DFT results

The B<sub>Ga</sub>–As<sub>N</sub> center in hexagonal GaN (charge +2, atom: N with 1 B at 1.55 Å, 1 As at 2.10 Å and 2 Ga at 2.11 to 2.12 Å, 1.6 Å from the defect) was studied in DFT (r2SCAN), where its Bader charge of N (ground state) equals -1.67 e and its change in the Bader charge of N (from the perfect crystal) equals -0.06 e. Within DFT (r2SCAN), the Y<sub>Al</sub>–Ge<sub>Al</sub> center in wurtzite AlN (charge state +1) is found to have a Bader charge of N (one atom 1.2 Å from the defect's centre) of -2.04 e, a Bader charge of N (one atom 2.4 Å from the defect's centre) of -2.14 e, a Bader charge of N (one atom 2.5 Å from the defect's centre) of -2.15 e, a Bader charge of N (mean over 2 atoms 2.7 Å from the defect's centre) of -2.29 e, a Bader charge of N (one atom 3.3 Å from the defect's centre, the lower in value of 2 sorts there) of -2.41 e and a Bader charge of N (one atom 3.3 Å from the defect's centre, the higher in value of 2 sorts there) of -2.14 e. A surface N atom (bonded to 3 Si; 2.0 Å below the adsorbate-free surface's top heavy atom) beside reacted acetylacetone (enol) (split into C5H7O2 (on Si) and H (on N)) on bare β-Si3N4(10-10) (coverage 0.76 per nm²) was studied in r2SCAN on r2SCAN+rVV10 geometries (remark: other products may be lower), where its Bader charge of N (ground state) equals -2.32 e and its Bader charge of N (with the core hole, counting its charge) equals -1.73 e.